First-principles data

Q: What does DFT (r2SCAN) give for Mg9Si5 (R-3c)?
A: The volume is 19.4 Å³ per atom.

Task: estimate the DFT (r2SCAN) result for K4La3BiO8 (No. 166).
Answer: volume 18.3 Å³ per atom